Task: estimate the r2SCAN result for Sr$_{2}$AuSi (P2$_{1}$/m, #11).
Answer: interband ε$_{2}$ at 0.5 eV 10, interband ε$_{2}$ at 0.75 eV 13, interband ε$_{2}$ at 1 eV 13, interband ε$_{2}$ at 1.25 eV 16, interband ε$_{2}$ at 1.5 eV 23 and interband ε$_{2}$ at 2 eV 10

Q: What does r2SCAN give for BaNi$_{2}$Ga$_{9}$ (P6/mmm, #191)?
A: The hyperbolic bandwidth is 0.00 eV and the average interband dielectric loss factor ε″ over the 800–2500 nm band is 53.

Task: estimate the r2SCAN+U+rVV10 result for Ti$_{2}$BrCl$_{3}$ (Pmn2$_{1}$, #31).
Answer: net magnetization 0.0 μ_B/atom

Q: What does r2SCAN+rVV10 give for half-Heusler CePtBi?
A: The stiffness matrix element C$_{11}$ is 155 GPa, the stiffness matrix element C$_{12}$ is 59.2 GPa and the stiffness matrix element C$_{44}$ is 33.1 GPa.

Q: What does r2SCAN give for LiBa$_{2}$Cu$_{3}$Sb$_{4}$ (P$\bar{4}$m2, #115)?
A: The g(E$_{F}$) is 0.35 per eV per atom.

Task: estimate the r2SCAN with spin–orbit coupling result for MoPt$_{12}$Al$_{3}$ (P4/mmm, #123).
Answer: anisotropy constant K 0.19 MJ/m³ and MAE 0.29 meV per magnetic atom

Task: estimate the r2SCAN result for VW$_{3}$Mo$_{4}$ (Pmmm, #47).
Answer: 450 nm reflectance 56 %, 550 nm reflectance 56 %, 633 nm reflectance 59 % and 650 nm reflectance 59 %

Task: estimate the r2SCAN result for TlIn$_{5}$S$_{7}$ (P2$_{1}$/m, #11).
Answer: effective mass of electrons 0.44 m_e